PtS2 (space group P-3m1), two-dimensional crystal, 2L; PBE+D3(BJ); ionization potential: 5.5 eV
HfSnS2Se2 (space group C2); r2SCAN meta-GGA; unit cell dimension a: 8.386 Å; b: 10.56 Å; c: 5.892 Å; density: 4.627 g/cm3; nearest-neighbor distance averaged over all atoms: 2.439 Å; mean interatomic distance between sulfur and its 2 nearest neighbouring atoms: 2.404 Å
W4SeS7, neutral sulfur vacancy (site 3 of 3) in a sheet, supercell of 36 atoms; DFT (PBE) (remark: doubtful); ionization potential: 5.6 eV
(010)-oriented cotunnite-type CaH2 surface (space group Pnma), 5.3-Å-thick slab; SCAN (remark: doubtful: it includes the strain energy of another functional's geometry); specific surface energy: 0.8 J/m^2